DFT results

With r²SCAN, we obtain for SiGe5N8 in Pm (-3% biaxial strain in the (001) plane) a strain energy of 27.93 meV/atom and an avg. in-plane stress (+ = tension) of -12.50 GPa.
Calculations on As3GaIn3P in Pmm2 (-1.5% uniaxial strain along [100]) with PET-OMat-S (machine-learned potential) yield a strain energy of 1.467 meV/atom and a σ_uniaxial (tensile > 0) of -1.164 GPa.
With SevenNet-l3i5 (machine-learned potential), we obtain for CuPt-ordered AlAs2Ga (-2.25% uniaxial strain along [0001]) a strain energy of 3.539 meV/atom and a σ_uniaxial (tensile > 0) of -2.099 GPa.
Calculations on CuNiRh2 in Cm (+1.5% uniaxial strain along [100]) with PET-OMat-S (machine-learned potential) yield a strain energy of 1.361 meV/atom and a σ_uniaxial (tensile > 0) of 2.249 GPa.
Calculations on Mo2ReS8W in Pmm2 (-1.5% uniaxial strain along [001]) with PBE+D3(BJ) yield a strain energy of 2.422 meV/atom and a σ_uniaxial (tensile > 0) of -2.972 GPa.
Calculations on K3Nb2O9Ta in P4mm (+3% uniaxial strain along [110], other dimensions held) with GGA-PBEsol (remark: doubtful) yield a strain energy of 11.11 meV/atom.
With PET-OMat-S (machine-learned potential), we obtain for AlInN2 in R-3m (+2.25% uniaxial strain along [0001]) a strain energy of 6.931 meV/atom and a σ_uniaxial (tensile > 0) of 9.439 GPa.
Calculations on rocksalt FNa (+1.5% biaxial strain in the (111) plane) with GGA-PBE yield a strain energy of 1.242 meV/atom and an avg. in-plane stress (+ = tension) of 1.281 GPa.
Calculations on ilmenite-type LiNbO3 (-2.4% biaxial strain in the (0001) plane) with GGA-PBEsol yield a strain energy of 13.10 meV/atom and an avg. in-plane stress (+ = tension) of -8.165 GPa.
With Stillinger-Weber (force field), we obtain for Cd2Zn6S7Se in P3m1 (-0.8% biaxial strain in the (0001) plane) a strain energy of 1.177 meV/atom and an avg. in-plane stress (+ = tension) of -1.097 GPa.
With GGA-PBEsol, we obtain for KAlTe2 in I4/mcm (+2% biaxial strain in the (001) plane, other dimensions held) a strain energy of 3.384 meV/atom and an avg. in-plane stress (+ = tension) of 0.842 GPa.
With SevenNet-l3i5+D3(BJ) (machine-learned potential), we obtain for GeO8SiSn2 in Imm2 (-2.4% biaxial strain in the (001) plane) a strain energy of 11.74 meV/atom and an avg. in-plane stress (+ = tension) of -7.615 GPa.